{"compound": "Cs2Rb2HgSb2", "space_group": "R-3m", "method": "PET-MAD-S 1.6 (machine-learned potential)", "remark": "without LO-TO splitting", "highest zone-center phonon [cm-1]": 191}
{"compound": "Co3GeSi", "space_group": "Cmcm", "system": "spins alternating (100) planes", "method": "PBEsol", "magnetic moment [μB/atom]": 0.00}